DFT results

With r²SCAN with HSE06 band edges, we obtain for a missing Ga atom in ordered Ga₀.₂₅Al₁.₇₅O₃ (#148) a N_unpaired (q = -2) of 1 and a N_unpaired (q = -3) of 0.00.
With HSE06, we obtain for a Cl-for-O substitution in brannerite-type ZnV₂O₆ (site 4i at 0.35 0 0.89) a trap level Et − Ev (+/0) of 2.10 eV and a trap depth Ec − Et (+/0) of 1.72 eV.